Zr<sub>2</sub>O (space group No. 58) was studied in DFT (r2SCAN), where its plasma frequency equals 3.12 eV, its rms Fermi velocity equals 3.93 ×10⁵ m/s, its resistivity times mean free path equals 21.2 ×10⁻¹⁶ Ω m², its lowest plasma frequency equals 2.61 eV, its highest plasma frequency equals 3.64 eV and its resistivity times mean free path along best axis equals 16.1 ×10⁻¹⁶ Ω m². Within r²SCAN+rVV10, CuTlFr<sub>2</sub>Br<sub>6</sub> (space group No. 225) is found to have a plasma frequency of 1.60 eV, a rms Fermi velocity of 3.00 ×10⁵ m/s and a resistivity times mean free path of 66.1 ×10⁻¹⁶ Ω m². tetragonal Y2MnPt4Ga3 (space group No. 115) was studied in DFT (r2SCAN), where its plasma frequency equals 2.33 eV, its rms Fermi velocity equals 2.69 ×10⁵ m/s, its resistivity times mean free path equals 28.0 ×10⁻¹⁶ Ω m², its lowest plasma frequency equals 1.94 eV, its highest plasma frequency equals 2.51 eV and its resistivity times mean free path along best axis equals 25.4 ×10⁻¹⁶ Ω m². Within DFT (r2SCAN), Hf4AuGeN2 (space group P-6m2) is found to have a plasma frequency of 3.79 eV, a rms Fermi velocity of 5.09 ×10⁵ m/s, a resistivity times mean free path of 19.3 ×10⁻¹⁶ Ω m², a lowest plasma frequency of 2.15 eV, a highest plasma frequency of 4.38 eV and a resistivity times mean free path along best axis of 15.0 ×10⁻¹⁶ Ω m².